| formula | symmetry | system | method | remark | result |
|---|---|---|---|---|---|
| W<sub>2</sub>HfSi<sub>2</sub>C<sub>5</sub> | P3m1 | constrained to the W<sub>2</sub>TiSi<sub>2</sub>C<sub>5</sub> lattice | PET-MAD-S 1.6 (machine-learned potential) | without LO-TO splitting | highest Γ-point phonon frequency 877 cm^-1 |
| Ag<sub>2</sub>ZnSn | I-4m2 | - | LDA | - | calculated band gap E<sub>g</sub> 0.00 eV |
| LaIr2SiAs | I4mm | - | AM05 | - | density of electronic states g(E) within roughly 0.2 eV on either side of the Fermi level 0.366 states/eV per atom |
| Y<sub>3</sub>Ag<sub>3</sub>ZrTe<sub>8</sub> | R-3m | - | rMS-RPBEl | - | calculated band gap E<sub>g</sub> 0.48 eV |
| LiSnAs | R-3m | (10-10) in-plane biaxial strain of -2% | r2SCAN | without LO-TO splitting | highest Γ-point phonon frequency 351 cm^-1 |
| Pt<sub>2</sub>CuAs | Fm-3m | - | vdW-DF | doubtful: it includes the strain energy of another functional's geometry | formation energy 0.06 eV atom⁻¹ |
| AlGaPN | I-4m2 | - | LDA (VWN) | - | calculated band gap E<sub>g</sub> 0.00 eV |
| Ga<sub>2</sub>TeS | P6<sub>3</sub>mc | (0001) in-plane biaxial strain of +0.8% | PBEsol+D3(BJ) | - | strain energy per atom 0.957 meV atom⁻¹; average in-plane stress (tensile positive) 0.723 GPa |